DFT results

HSE12s predicts that La2Zn2GeSn in Amm2 has an electronic DOS in a window of about ±0.4 eV centered on the Fermi energy of 0.549 states/eV per atom. r²SCAN+D3(BJ) predicts that NaLiMgTe2 in P3m1 has a calculated Eg (direct) of 2.665 eV.